Calculated properties

Molybdenum substituting for titanium (Mo_Ti) in tetragonal strontium titanium trioxide (I4/mcm, tetragonal) (charge -1, spin 3/2, about C4h symmetry, nucleus: Ti with 6 O at 1.88 to 1.99 Å, 3.9 Å from the atom with the most spin, mean of 6 alike) was studied in DD-PBE0 on HSE06 geometries (remark: hardly checked against measurements for such a metal; some of the distortion may be the host's own; the orbital term is left out, and may be large), where its axial ⁴⁷Ti hyperfine coupling b (A∥ = a + 2b) equals -0.26 MHz.

Tungsten substituting for titanium (W_Ti) in rutile titanium(IV) oxide (P42/mnm, tetragonal) (charge 0, spin 1, about Cs symmetry, nucleus: Ti with 6 O at 1.93 to 2.00 Å, 3.56 Å from the atom with the most spin) was studied in r²SCAN on HSE06 geometries (remark: hardly checked against measurements for such a metal; the orbital term is left out, and may be large; in a test radical the isotropic part was over 25% off the all-electron value), where its axial ⁴⁷Ti hyperfine coupling b (A∥ = a + 2b) equals -0.01 MHz.

Cl on C's site next to Ti on Si's site in 4H-SiC (P63mc) (4H polytype, charge +2, spin 1/2, on the quasi-cubic site of C and the quasi-cubic site of Si, about Cs symmetry, nucleus: Ti with 4 C at 1.96 to 2.34 Å, 1 Cl at 2.42 Å and 1 Si at 2.62 Å, part of the defect and with the most spin) was studied in PBEsol on HSE06 geometries (remark: transition-metal guests' couplings missed their lab check; the orbital term is left out, and may be large), where its axial ⁴⁷Ti hyperfine coupling b (A∥ = a + 2b) equals 8.30 MHz.